Calculations on Sr3P2S8 (R-3c) with r2SCAN+rVV10 and r2SCAN yield an electron Frohlich coupling of 3.38, an electron polaron binding of 83 meV, an electron polaron mass of 2.4 m_e and a mean longitudinal polar phonon of 24 meV. With HSE06 + spin-orbit coupling, we obtain for electrons in ordered Ba0.5Ca0.5Te (R-3m) a Seebeck coefficient at 600 K (doping 1e+18 per cm³) of -573 μV/K, a Seebeck coefficient at 600 K (doping 1e+19 per cm³) of -376 μV/K, a Seebeck coefficient at 600 K (doping 1e+20 per cm³) of -188 μV/K and a Seebeck coefficient at 600 K (doping 1e+21 per cm³) of -57 μV/K. Calculations on Sr2Ni(SeO3)3 (P-1) with r2SCAN+U yield an energy of formation of -1.80 eV per atom. Calculations on tungsten hexachloride (P-3m1) with r2SCAN+rVV10 yield a rms displacement along one axis at 298 K (W) of 0.131 Å and a rms displacement along one axis at 298 K (Cl) of 0.169 Å. With DFT-r2SCAN, we obtain for CdBeS2 (Pmc21) (at T = 600 K) a frequency below which heat is carried in 100 nm grains (50%) of 62 cm-1 and a frequency below which heat is carried in 100 nm grains (90%) of 233 cm-1. With r2SCAN+rVV10, we obtain for KZnAs (P-6m2) (at 300 K) a lattice thermal conductivity of 4.3 W/(m K), an isotopically pure lattice thermal conductivity of 4.4 W/(m K), a lattice thermal conductivity in 100 nm grains of 3.1 W/(m K), a lattice thermal diffusivity of 2.8 mm²/s, an isochoric heat capacity of 1.53 MJ/(m³ K) and a heat capacity weighted anharmonic linewidth percent of frequency of 1.9. Calculations on lithium gadolinium tetraphosphate (C2/c) with DFT-r2SCAN (remark: without LO-TO splitting) yield a top optical phonon of 1320 cm⁻¹. Calculations on IrSiTe (P21/c) with HSE06 + spin-orbit coupling yield a undoped Seebeck coefficient with scattering by density of states (900 K) of 593 μV/K.